Calculated properties

Q: What does rev-vdW-DF2 give for the (010) La2PdZn surface (No. 11) (slab thickness = 9.2 Å) (remark: doubtful: it includes the strain energy of another functional's geometry)?
A: The surface energy is 0.99 J/m2.

Task: estimate the DFT-HSE06 result for the (001) surface of NbV2Ga2 (C2/m) (4.8 Å film) (remark: doubtful: it includes the strain energy of another functional's geometry).
Answer: surface energy 1.56 J/m2